Calculated properties

Task: estimate the r²SCAN+rVV10 result for PdGa5 [I4/mcm].
Answer: net transport spin polarization along the majority-spin direction 0.0 %, v_F (rms) 9.22 10⁵ m/s, minimum plasma frequency over all directions 3.87 eV, ρλ product 18.9 10⁻¹⁶ Ω m², (ρλ)_min (best transport axis) 11.3 10⁻¹⁶ Ω m² and highest ρλ among the transport axes 28.7 10⁻¹⁶ Ω m²

Q: What does r2SCAN meta-GGA give for PtIrSe4 [P2/m]?
A: The net transport spin polarization along the majority-spin direction is 0.0 %, the minimum plasma frequency over all directions is 2.96 eV, the max. eigenvalue of the ω_p tensor is 4.17 eV, the ρλ product is 23.9 10⁻¹⁶ Ω m², the (ρλ)_min (best transport axis) is 19.6 10⁻¹⁶ Ω m² and the highest ρλ among the transport axes is 35.4 10⁻¹⁶ Ω m².